- copper (Fm-3m), cleavage along a (100) plane doped with La at Cu sites, Γ_La = 3.92 nm⁻² (1 per 4 primitive 2D cells), cell charge q = 0, cleaved between atomic planes spaced by 1.79 Å: r2SCAN (remark: not checked against measurements) relaxed work of separation W_sep (both surfaces combined) 1.282 J/m2